{"formula": "amorphous oxide of Ga and Zn in the atomic ratio 1:1", "case": "Ga atom (with a share of the trapped electrons; neighbours O at 1.84 and 1.84 Å; H at 1.79 Å; nearest metal Ga at 2.31 Å; 1.44 Å from the defect) at an O vacancy holding one H (charge -1; as H on metal; the missing O was bonded to 2 Ga and 1 Zn; nearest metals Ga at 1.4 Å, Ga at 2.0 Å, Zn at 2.0 Å, Ga at 3.3 Å and Ga at 3.5 Å)", "xc": "r²SCAN", "remark": "such values missed their lab check; a learned potential made the glass; metals trap two of the electrons; includes a lasting rearrangement of the glass; the sign means little, as η is near 1", "quadrupole coupling C_Q of ⁷¹Ga [MHz]": 32.9, "field-gradient asymmetry η": 0.96}